DFT results

We ran HISS on a (010)-oriented surface of MgSiPAs (Cc, no. 9) (d_slab = 4.1 Å) and found that its computed bandgap is 2.17 eV.

When NiPtRu2Si4 (Amm2, no. 38) is calculated with N12, the computed bandgap is 0.00 eV.

We ran HSE06@PBE on a (010)-oriented surface of Ga3InP2As2 (Cm, no. 8) (d_slab = 4.0 Å) and found that its computed bandgap is 2.39 eV.

We ran MS1 on NaKRbSb (P-3m1, no. 164) and found that its computed bandgap is 0.88 eV.